r2SCAN+SOC run on Nb2MoZn (space group P4/mmm) finished: mean density of states in a window of roughly ±0.4 eV centred on E_F = 0.532 states/eV per atom
DFT-PBEsol run on La4PdAg3 (space group Pmm2) finished: mean density of states in a window of roughly ±0.4 eV centred on E_F = 0.998 states/eV per atom
HISS run on Ba2AuIn3Al4 (space group P-4m2), substitutional silicon impurity at the indium site (4-fold site), doped with 6.67% silicon finished: mean density of states in a window of roughly ±0.4 eV centred on E_F = 0.301 states/eV per atom
SCAN run on Ti2Se3 (space group R-3) finished: mean density of states in a window of roughly ±0.4 eV centred on E_F = 0.637 states/eV per atom
mBEEF run on YRuP (space group P-62m), substitutional gold impurity at the ruthenium site, 1-in-9 replacement finished: mean density of states in a window of roughly ±0.4 eV centred on E_F = 0.340 states/eV per atom
DFT-HSE06 run on InAl5N5As (space group P3m1), substitutional tin impurity at the indium site, 1-in-4 replacement finished: mean density of states in a window of roughly ±0.4 eV centred on E_F = 0.060 states/eV per atom
DFT-HSE06 run on Pt2Si (space group P31m), substitutional niobium impurity at the platinum site (4-fold site), 1-in-18 replacement finished: mean density of states in a window of roughly ±0.4 eV centred on E_F = 0.218 states/eV per atom
DFT-r2SCAN run on TaFe4Au (space group F-43m), neutral Au vacancy, 24-atom cell finished: mean density of states in a window of roughly ±0.4 eV centred on E_F = 0.723 states/eV per atom, spin polarisation near the Fermi level = -39.66 %, total spin moment m_s of the cell = 34.95 Bohr magnetons, highest spin magnetic moment among all atomic sites = 2.581 Bohr magnetons
DFT-HSE06 run on Sr2Cu3Ga4Ge (space group P-4m2) finished: mean density of states in a window of roughly ±0.4 eV centred on E_F = 0.332 states/eV per atom
DFT-r2SCAN run on Zr4N3 (space group P-1), substitutional titanium impurity at the zirconium site (5-fold site), 1-in-16 replacement finished: mean density of states in a window of roughly ±0.4 eV centred on E_F = 0.372 states/eV per atom
DFT-PBEsol run on Ti2Fe3Ge2 (space group R3m) finished: mean density of states in a window of roughly ±0.4 eV centred on E_F = 0.885 states/eV per atom, spin polarisation near the Fermi level = -46.70 %, highest spin magnetic moment among all atomic sites = 1.091 Bohr magnetons
DFT-r2SCAN run on YNbN2 (space group P6_3/mmc) (remark: doubtful: the average over energy may be far from the value at the Fermi level itself, and can even change the other way) finished: mean density of states in a window of roughly ±0.4 eV centred on E_F = 0.022 states/eV per atom
DFT-HSE06 run on Zr3AlC2 MAX phase (space group P63/mmc), Zn substituting for Al, 1 in 6 finished: mean density of states in a window of roughly ±0.4 eV centred on E_F = 0.272 states/eV per atom
DFT-r2SCAN run on AuCu2 (space group I4/mmm), substitutional silver impurity at the gold site, doped with 20% silver finished: mean density of states in a window of roughly ±0.4 eV centred on E_F = 0.274 states/eV per atom
DFT-PBEsol run on Mg2FePd9 (space group P4/mmm), neutral missing iron atom, simulation box of 48 atoms finished: mean density of states in a window of roughly ±0.4 eV centred on E_F = 0.900 states/eV per atom, spin polarisation near the Fermi level = -10.88 %, total spin moment m_s of the cell = 11.91 Bohr magnetons, highest spin magnetic moment among all atomic sites = 3.265 Bohr magnetons
DFT-PBEsol run on ordered Nb3Al0.5Ga0.5 (space group Pm-3) finished: mean density of states in a window of roughly ±0.4 eV centred on E_F = 1.254 states/eV per atom, alloy formation enthalpy from the Pm-3n parent compounds Nb3Al and Nb3Ga = -3.381 meV/atom
optB86b-vdW run on Ti2PdAl8 (space group P4/mmm), substitutional hafnium impurity at the titanium site, 1-in-8 replacement finished: mean density of states in a window of roughly ±0.4 eV centred on E_F = 0.482 states/eV per atom
TM run on Si5C (space group P2/m) finished: mean density of states in a window of roughly ±0.4 eV centred on E_F = 0.108 states/eV per atom
HISS run on Cu2RhSe4 (space group P2/m), neutral missing selenium atom (next to 2 Cu, 1 Rh and 1 Se), simulation box of 28 atoms finished: mean density of states in a window of roughly ±0.4 eV centred on E_F = 0.304 states/eV per atom
DFT-PBEsol run on BaIrIn2 (space group R3m) finished: mean density of states in a window of roughly ±0.4 eV centred on E_F = 0.560 states/eV per atom
WC run on TiIrGa5 (space group P4/mmm) finished: mean density of states in a window of roughly ±0.4 eV centred on E_F = 0.474 states/eV per atom
rev-vdW-DF2 run on TaMo3Se8 (space group P-6m2), substitutional bismuth impurity at the selenium site (site 3 of 4), doped with 12.5% bismuth finished: mean density of states in a window of roughly ±0.4 eV centred on E_F = 0.359 states/eV per atom
DFT (LDA) run on BaPtAl6 (space group P4/mmm) finished: mean density of states in a window of roughly ±0.4 eV centred on E_F = 0.312 states/eV per atom
optB88-vdW run on Ti2WMoTe8 (space group Pmm2), neutral missing tellurium atom (next to 1 Mo and 2 Ti), simulation box of 24 atoms finished: mean density of states in a window of roughly ±0.4 eV centred on E_F = 0.570 states/eV per atom